DFT results

Formula, Space group, Theory, Magnetic moment [μB/atom]
LiV4S8, "P-3m1, #164", DFT (PBEsol), 0.0
PbBi4Te7, "P-3m1, #164", optB86b-vdW, 0.0
Ca2MnCuSi2, "P-4m2, #115", DFT (r2SCAN), 0.7
Ta2CCl2, R-3m, DFT (r2SCAN), 0.0